Calculated properties

| Formula | Symmetry | Case | Theory | Result |
|---|---|---|---|---|
| Al1 Ga1 Mg12 Zn2 | P4/mmm | - | DFT-r2SCAN | density of states N(E) averaged over approximately EF ± 0.4 eV 0.350 states/eV per atom |
| In1 N3 Sc4 | P6_3/mmc | scandium-site vanadium (3-fold site), 1 in 24 | DFT-HSE06 | density of states N(E) averaged over approximately EF ± 0.4 eV 0.221 states/eV per atom |
| Cr1 Mn3 S6 | R-3 | - | DFT-r2SCAN | density of states N(E) averaged over approximately EF ± 0.4 eV 0.384 states/eV per atom; spin polarization P close to the Fermi level 95.35 %; largest single-site spin moment (m_max) 4.121 μ_B |
| MnAl12 | Im-3 | Sb substituting for Mn, 1 in 4 | DFT (LDA) | density of states N(E) averaged over approximately EF ± 0.4 eV 0.393 states/eV per atom |